Calculated properties

crystal	space group	theory	electronic mean free path ℓ at room temperature [nm]
Li3Al2	R-3m	phonons alone in PBEsol, at 300 K	17.1
YSiH	I41/amd	phonons alone in r2SCAN, at 300 K	10.7
Zr2Tc	I4/mmm	phonons alone in PBEsol, at 300 K	3.3
ThPdGa2	Cmcm	phonons alone in PBEsol, at 300 K	14.6
Li2CuSn2	I41/amd	phonons alone in PBEsol, at 300 K	15.4
LaBr	P63/mmc	phonons alone in PBEsol, at 300 K	12.2
Ti2TlC	P63/mmc	phonons alone in PBEsol, at 300 K	19.8
Lu2ScNiC4	Immm	phonons alone in PBEsol, at 300 K	5.3
LuAu2	I4/mmm	phonons alone in PBEsol, at 300 K	20.2
Mg2PdPt	I4/mmm	phonons alone in PBEsol, at 300 K	45.5
Th2Au	I4/mcm	phonons alone in PBEsol, at 300 K	2.7
cubic ReO3	Pm-3m	phonons alone in PBEsol, at 300 K	26.1
YAlSi	Cmcm	phonons alone in PBEsol, at 300 K	12.5
C15 CaAl2	Fd-3m	phonons alone in PBEsol, at 300 K	11.3
NbBeB	P63/mmc	phonons alone in PBEsol, at 300 K	33.7
B2 AgZn	-	phonons alone in PBEsol, at 300 K	15.6